Simulation summary

crystal  space group  case  theory  remark  result
isolated system of one neutral yttrium atom and one neutral lanthanum atom  -  lowest state found, E(AB) − E(A) − E(B)  scalar-relativistic ωB97M-V  not checked against measurements  interaction energy (1.4 Å apart) 56.49 eV; interaction energy (1.5 Å apart) 37.94 eV; interaction energy (1.6 Å apart) 25.37 eV; interaction energy (1.8 Å apart) 10.72 eV; interaction energy (2 Å apart) 3.325 eV; interaction energy (2.2 Å apart) 0.112 eV
orthorhombic Si2ON2  Cmc2_1  silver dopant on a silicon site (Ag_Si)  r²SCAN  -  Bader charge of the Ag atom (defect charge +1) 1.10 e; Bader charge of the Ag atom (defect charge 0) 1.07 e; Bader charge of the Ag atom (defect charge -1) 1.01 e; Bader charge of the Ag atom (defect charge -2) 0.83 e; Bader charge of the Ag atom (defect charge -3) 0.52 e
the reaction MoF2* → MoF* + F* on Mo(321)  -  -  harmonic transition-state theory on optB88-vdW//rev-vdW-DF2  the same calculation in rev-vdW-DF2 missed its lab check on barriers  log10 of the forward rate constant in s⁻¹ (200 °C) 12.5; log10 of the forward rate constant in s⁻¹ (300 °C) 12.5; log10 of the forward rate constant in s⁻¹ (400 °C) 12.5; log10 of the backward rate constant in s⁻¹ (300 °C, per site at unit coverages) 6.2
underdense amorphous InGaZnO4 of density 4.75 g/cm³  -  O atom (bonded to 4 Zn; 3.66 Å from the defect) at an O vacancy holding one H (charge -1; as H on metal; the missing O was bonded to 1 In and 3 Zn; nearest metals Zn at 1.7 Å, In at 2.0 Å, Zn at 2.3 Å, Zn at 3.1 Å and Zn at 3.2 Å)  LAK on r2SCAN geometries  such values missed their lab check; a learned potential made the glass; it may ionize in a larger cell; metals trap two of the electrons, and in HSE06 such forms are almost never as stable as charge +1  quadrupole coupling C_Q of ¹⁷O -2.51 MHz
otherwise hydrogen-terminated Si(110) surface  -  reaction GeH3* + H* → GeH2* + H2(g) (elimination from an adsorbed fragment; the group's H leaves with the other site's H) at two bonded surface atoms (Ge-GeH3 and Ge-H), 1.25 nm² simulation cell  rev-vdW-DF2//r2SCAN+rVV10  not checked against measurements; may be too high, as the path was followed without spin  activation barrier 1.65 eV
wurtzite GaN co-doped with Mg (8.33% of cation sites) and Hf (8.33% of cation sites)  -  zero external stress, random alloy modelled by one Ga40Mg4Hf4N48 SQS, no domain walls  DFT-LDA  not checked against measurements  elastic constant C11 324 GPa; elastic constant C12 138 GPa; elastic constant C13 110 GPa; elastic constant C33 325 GPa; elastic constant C44 85 GPa
Br⁺ fragment ion production via e⁻ + MoBr5 → MoBr4 + Br⁺ + 2e⁻ in the gas phase  -  -  CCSD(T)//ωB97X-D3(BJ)  not checked against measurements; some of this molecule's thresholds have a large triples correction  thermochemical threshold energy at 0 K 12.93 eV
H2SO4-promoted Si–N hydrolysis of the silicon nitride model cluster Si(NH2)3-NHSiH3 in water  -  with 3 extra water molecules treated explicitly, 1 mol L⁻¹ preassembled etchant, via an associative pathway  r2SCAN-D4/SMD//B3LYP-D4  this method missed its lab check; in ωB97M-V/SMD it lies below a neighboring minimum, so is no barrier from that side  Gibbs energy of the second transition state relative to the separated reactants (H transfer, 25 °C) -73.6 kJ/mol; Gibbs energy of the fifth transition state relative to the separated reactants (H transfer, 25 °C) -115.1 kJ/mol
clean Cu(110) surface after addition of 1.4 Cl/nm²  -  recoil ejection of CuCl from the surface, kick along the outward normal to the group CuCl as a whole with ligands that it shared with its neighbours, which has 7 Cu-Cu and 1 Cl-Cu bonds to the surface and whose Cu lies 1.83 Å below the highest atom, 0.72 nm² cell at 0 K  r2SCAN molecular dynamics  not checked against measurements  outward kinetic energy left to the CuCl once it has escaped (estimated after a recoil of 4.452 eV) 0.01 eV; outward kinetic energy left to the CuCl once it has escaped (estimated after a recoil of 6.4 eV) 2.06 eV
Al(CH3CH(CH2)CH3)2 adsorbed on Al-terminated θ-CuAl2(001)  -  -  r2SCAN+rVV10//rev-vdW-DF2  the same calculation in rev-vdW-DF2 missed its lab check  formation energy (against Al(s), CH4(g) and H2(g)) 5.01 eV
W (110), bare  -  reaction Hf(NMe2)4 → Hf(NMe2)3* + NMe2* (Hf(NMe2)4 = tetrakis(dimethylamido)hafnium) at a full inhibitor layer of butanethiol (bound by BuSH → C4H9* + S* + ½ H2; 2.7 per nm²), 1.48 nm² periodic slab, gas held at 10 Pa  transition-state theory on optB88-vdW//r2SCAN+rVV10  not checked against measurements; the inhibitors move aside, over an unknown barrier; with estimated vibrations  log10 of the rate constant of the reaction from the adsorbed state in s⁻¹ (250 °C) -4.7
unsupported monoclinic θ-Al2O3(001) film (C2/m, 5 cation layers)  -  indexed with a = 11.8 Å, b = 2.9 Å, c = 5.6 Å, no adsorbates  one-shot HSE06 on r2SCAN+rVV10 orbitals and geometries  not checked against measurements; the k-mesh can miss a band edge  ionisation energy (face with the higher vacuum level) 7.71 eV; ionisation energy (face with the lower vacuum level) 7.37 eV; electron affinity (face with the higher vacuum level) 3.70 eV; electron affinity (face with the lower vacuum level) 3.36 eV; calculated band gap (counting any surface states) 4.01 eV